Calculated properties

| Formula | System | Theory | Remark | Ground-state Bader charge of Ir [e] | Bader charge on Ir in the core-hole state, including the charge of the hole [e] |
|---|---|---|---|---|---|
| bare Ir(111) surface | surface Ir atom (bonded to 9 Ir, and to Cl and Si of the adsorbate; 0.1 Å above the adsorbate-free surface's top heavy atom) beside reacted Si2Cl6 (split into Cl2Si (on Ir), Cl3Si (on Ir) and Cl (on Ir)), surface coverage 0.98 nm⁻² | r²SCAN on r²SCAN+rVV10 geometries | other products may be lower | 0.04 | -0.11 |